Calculated properties

| Crystal | Symmetry | System | Theory | Remark | Result |
|---|---|---|---|---|---|
| Na2CaH2Cl2 | P4/mmm | - | LDA | - | formation enthalpy -1.32 eV atom⁻¹ |
| V2NbMoO8 | Cmmm | - | PET-OMat-S (machine-learned potential) | doubtful: it relaxed to a cell whose proportions differ from the given one's by over 8%; without LO-TO splitting | maximum zone-center phonon frequency (no LO-TO splitting) 719 cm-1 |
| SnSi3Ge4 | Cm | +1.6% biaxial strain in the (001) plane | PBE | - | atomic volume 24.3 Å³/atom |
| Cd2PCl | - | freestanding sheet | HSEsol | - | theoretical VBM–CBM gap 0.70 eV |
| ordered CdS0.5Se0.5 | P-4m2 | - | PBEsol+D3 | without LO-TO splitting | maximum zone-center phonon frequency (no LO-TO splitting) 271 cm-1 |
| marcasite FeS2 | - | +1% (001) biaxial strain | HSE06 | - | theoretical VBM–CBM gap 1.98 eV |
| NbMo2 | P-3m1 | - | PET-OMAD-S (machine-learned potential) | - | G_VRH 75.15 GPa; VRH Young's modulus 202.7 GPa; elastic constant C11 321.1 GPa; elastic constant C12 166.0 GPa; elastic constant C13 187.7 GPa; elastic constant C33 289.1 GPa |
| CsKSnCl6 | F-43m | - | RPBE | - | theoretical direct band gap 2.661 eV |
| CoNi3O4 | Cmmm | +3% uniaxial strain along [001], other dimensions held | r²SCAN+rVV10 | - | magnetization M 1.12 μB per atom |
| W3MnB2C | Cmcm | - | PBE | - | formation enthalpy -0.03 eV atom⁻¹ |
| BaAuTeF | P4/nmm | - | SevenNet-l3i5 (machine-learned potential) | - | formation enthalpy -1.90 eV atom⁻¹ |
| Au3Ag2Cu2Al2 | P3m1 | - | EAM (force field) | - | atomic volume 16.1 Å³/atom |